With PBE, we obtain for monoclinic Hf$_2$SSe$_3$ (Cm) (remark: doubtful: it includes the strain energy of another functional's geometry) a formation energy of -1.47 eV per atom.
Calculations on monoclinic ZrHfSrBaO$_6$ (P2/m) (at 6 gigapascals) with r²SCAN yield a volume of 13.9 Å³ per atom.
With PBEsol, we obtain for orthorhombic SnGe (Fmmm) (biaxially strained by +4.5% in the (001) plane) a density of states within about 0.2 eV of the Fermi level of 0.513 states/eV per atom, a mean Fermi velocity of 8.664 10⁵ m/s, an energy relative to the unstrained cell of 23.58 meV/atom and a mean in-plane stress, positive in tension of 2.515 GPa.
Calculations on monoclinic PtTiTe$_4$ (P2/m) with SevenNet-l3i5 (machine-learned potential) (remark: doubtful: it includes the strain energy of another functional's geometry) yield a formation energy of -0.52 eV per atom.
Calculations on orthorhombic SnHfPb$_2$O$_6$ (Pmm2) with r²SCAN yield a hole mass (harmonic mean over directions) of 0.674 m_e.
With BLYP, we obtain for orthorhombic GaIn$_2$PAs$_2$ (Immm) (at 2 gigapascals) a density of states within about 0.2 eV of the Fermi level of 0.524 states/eV per atom.
With PBE+D3(BJ), we obtain for NaIn (Pm-3m) a density of states within about 0.2 eV of the Fermi level of 0.488 states/eV per atom and a mean Fermi velocity of 10.66 10⁵ m/s.
Calculations on tetragonal HgNa$_2$O$_2$ (I4/mmm) with PBEsol yield a calculated smallest direct gap of 1.779 eV.